magnesium zinc oxide MgZnO2 [R-3m], +1% biaxial strain in the (0001) plane
functional: HSE06@PBE
theoretical electronic band gap: 4.08 eV
experimental value: Mg0.5Zn0.5O (alloy): band gap 4.5 eV (film, metastable solid solution)